DFT results

## SnMoAs22Te12Se24 (space group P1)
r²SCAN+rVV10 results
remark: the magnetic order is undecided
total magnetic moment per atom: 0.03 Bohr magnetons per atom

## GdMg15PSe15 (space group I4mm, tetragonal)
DFT-r2SCAN results
remark: the magnetic order is undecided
total magnetic moment per atom: 0.03 Bohr magnetons per atom

## ErW7Ir2 (space group P4/mmm, tetragonal)
DFT-r2SCAN results
remark: 4f moments left out
total magnetic moment per atom: 0.00 Bohr magnetons per atom

## Cu2Si2O5 (space group C2)
DFT-r2SCAN results
total magnetic moment per atom: 0.00 Bohr magnetons per atom

## ZnTaNbO6 (space group P2_12_12, orthorhombic)
DFT-r2SCAN results
total magnetic moment per atom: 0.00 Bohr magnetons per atom

## ScRhO3 (space group R-3)
DFT-HSE06 results
total magnetic moment per atom: 0.00 Bohr magnetons per atom

## Ni5Cr2O8 (space group P-1, triclinic)
r²SCAN+U results
total magnetic moment per atom: 0.53 Bohr magnetons per atom

## V2W (space group P-3m1, trigonal)
DFT-r2SCAN results
remark: the magnetic order is undecided
total magnetic moment per atom: 0.13 Bohr magnetons per atom

## Sc5SiTe5 (space group C2/m)
r²SCAN+rVV10 results
total magnetic moment per atom: 0.00 Bohr magnetons per atom

## Ca14Ti13O38H3(OH) (space group Pm, monoclinic)
r²SCAN+U results
total magnetic moment per atom: 0.00 Bohr magnetons per atom

## Pd2Tl2In (space group P-3m1)
DFT-r2SCAN results
total magnetic moment per atom: 0.00 Bohr magnetons per atom

## Sc20O19 (space group I4/m, tetragonal)
r²SCAN+rVV10 results
total magnetic moment per atom: 0.00 Bohr magnetons per atom

## zincblende BeS
HSE06+D3 results
total magnetic moment per atom: 0.00 Bohr magnetons per atom

## La4CuGaAs2F2 (space group C2/m)
DFT-r2SCAN results
total magnetic moment per atom: 0.00 Bohr magnetons per atom

## Ba3SrHf4O12 (space group Im-3m, cubic)
DFT-r2SCAN results
total magnetic moment per atom: 0.00 Bohr magnetons per atom

## CdIn2SiP4 (space group Pmn2_1, orthorhombic)
DFT-HSE06 results
total magnetic moment per atom: 0.00 Bohr magnetons per atom

## Ca3PbSe4 (space group I4/mmm, tetragonal)
r²SCAN+rVV10 results
total magnetic moment per atom: 0.00 Bohr magnetons per atom

## Hf3Pb2CN (space group R3m, rhombohedral)
DFT-r2SCAN results
total magnetic moment per atom: 0.00 Bohr magnetons per atom

## CaZr2ON2 (space group P4/nmm, tetragonal)
DFT-r2SCAN results
total magnetic moment per atom: 0.00 Bohr magnetons per atom

## Sr7Mn16GeF48 (space group P31m, trigonal)
DFT-HSE06 results
remark: the magnetic order is undecided
total magnetic moment per atom: 0.56 Bohr magnetons per atom

## Ti2Os3Si (space group Cmmm, orthorhombic)
DFT-PBEsol results
total magnetic moment per atom: 0.00 Bohr magnetons per atom

## Li3La3W2O12 (space group Ia-3d)
DFT-HSE06 results
total magnetic moment per atom: 0.00 Bohr magnetons per atom

## Tb2Ni2Zn (space group Immm, orthorhombic)
DFT-r2SCAN results
remark: 4f moments left out
total magnetic moment per atom: 0.00 Bohr magnetons per atom

## Zn2NiRe2TeO14 (space group P-3)
r²SCAN+rVV10 results
total magnetic moment per atom: 0.00 Bohr magnetons per atom

## Ba3Fe3N5 (space group P-1)
DFT-r2SCAN results
total magnetic moment per atom: 0.00 Bohr magnetons per atom

## (NH4)2ThW6(S2)6S2Cl14 (space group R-3, rhombohedral)
HSE06+D3 results
total magnetic moment per atom: 0.00 Bohr magnetons per atom

## Rb2Zn3Sn2S8 (space group Cccm, orthorhombic)
DFT-r2SCAN results
total magnetic moment per atom: 0.00 Bohr magnetons per atom

## La6MoSb2 (space group P-62m, hexagonal)
DFT-r2SCAN results
total magnetic moment per atom: 0.31 Bohr magnetons per atom

## Ti29N30 (space group P3m1)
DFT-r2SCAN results
total magnetic moment per atom: 0.00 Bohr magnetons per atom

## LiCuSiS3 (space group Cc)
r²SCAN+rVV10 results
total magnetic moment per atom: 0.00 Bohr magnetons per atom

## Ti2SnO6 (space group P321, trigonal)
DFT-r2SCAN results
total magnetic moment per atom: 0.00 Bohr magnetons per atom

## FeTaO4 (space group I4_1md, tetragonal)
r²SCANh results
total magnetic moment per atom: 0.00 Bohr magnetons per atom